Simulation summary

| Formula | Case | Theory | Remark | Energy relative to the bulk rutile (P42/mnm) phase without strain [meV per cation] | Energy of the equally strained crystal that it was cut from relative to the bulk rutile (P42/mnm) phase without strain [meV per cation] |
|---|---|---|---|---|---|
| substrate-free TiO₂ film (tetragonal rutile, P42/mnm) with (100) orientation and 6 layers of cations | bare slab subjected to a biaxial strain of +2% | PBEsol on r2SCAN+rVV10 geometries | not checked against measurements; these methods wrongly put other TiO2 phases below rutile | 252.5 | 30.9 |